Computed values

Within r2SCAN+rVV10, a (10-10) slab of In₃AgRh₂La₃ (space group P-62m) (6.5 Å thick film) (remark: doubtful) is found to have a mean density of states in a window of roughly ±0.2 eV centred on EF of 0.654 states/eV per atom.

A Bi substitutional on Te (BiTe) (next to 4 Zn) in ordered Mg₀.₂₅Cd₀.₂₅Zn₀.₅Te (space group P3m1) (site fraction 1/16) was studied in BEEF-vdW, where its energy of substitution equals 1.8 eV.